| formula | system | theory | remark | I-H bond length within the adsorbate [Å] |
|---|---|---|---|---|
| HI(ads) on θ-CuAl₂(001) (Al-term., 10.9 F/nm² preadsorbed) | simulation cell of 1.46 nm² in the surface plane | rev-vdW-DF2 | the surface itself rearranges; the layer rearranges into a lower form than its reference; the search may have missed a lower arrangement of the layer; may include a further rebuilding of the surface | 1.64 |
| HI(ads) on Al₃Ti(110) with Al termination | - | rev-vdW-DF2 | some starts fell apart, so it may be short-lived | 1.65 |
| HI(ads) on NiSi₂(111) with Si termination | - | rev-vdW-DF2 | some starts fell apart, so it may be short-lived | 1.65 |
| HI adsorbed on the Si-terminated (101̄1) surface of hexagonal MoSi₂ | - | rev-vdW-DF2 | some starts fell apart, so it may be short-lived | 1.69 |